[r2SCAN+SOC] V2ZnHg3Ga2 in Fmmm: enthalpy of formation = 0.15 eV per atom
[HSE06+D3(BJ)] PdNb2Se3S3 in Cm (remark: doubtful: it includes the strain energy of another functional's geometry): enthalpy of formation = -0.92 eV per atom
[r²SCAN] cadmium silicon phosphide chalcopyrite: enthalpy of formation = -0.29 eV per atom [expt.: formation enthalpy = -0.2819 eV/atom]
[r²SCAN] CoCu5Sn6 in No. 148: enthalpy of formation = 0.03 eV per atom
[optPBE-vdW] TaSnSSe3 in No. 6: enthalpy of formation = -0.63 eV per atom
[r²SCAN] Mg2Ag3In in No. 164: enthalpy of formation = -0.18 eV per atom
[GGA-PBEsol] Sr2FeAuO6 in No. 148 (remark: not the ground state; doubtful): enthalpy of formation = -1.63 eV per atom
[MACE-MPA-0 (machine-learned potential)] Mg5Sc3 in No. 139: enthalpy of formation = -0.03 eV per atom
[SevenNet-l3i5 (machine-learned potential)] Y2Ir2O7 in Fd-3m: enthalpy of formation = -2.05 eV per atom
[HSE06+D3(BJ)] Ti2CF2 MXene (remark: doubtful: it includes the strain energy of another functional's geometry): enthalpy of formation = -2.28 eV per atom
[MACE-MPA-0 (machine-learned potential)] Ca2Pd2Ag in No. 71: enthalpy of formation = -0.62 eV per atom
[AM05] Mg3CuAl3Ge2 in No. 189 (remark: doubtful: it includes the strain energy of another functional's geometry): enthalpy of formation = -0.16 eV per atom
[rev-vdW-DF2] Ge4Ga4Bi4SeS3 in P3m1: enthalpy of formation = -0.19 eV per atom
[HSE] W4C3 in R-3m (remark: doubtful: it includes the strain energy of another functional's geometry): enthalpy of formation = 0.22 eV per atom
[DFT-LDA] MnCuFeGe3 in Imma (remark: doubtful: it includes the strain energy of another functional's geometry): enthalpy of formation = -0.04 eV per atom
[PET-OMAD-S (machine-learned potential)] Y2SbTe in P4/mmm: enthalpy of formation = -1.34 eV per atom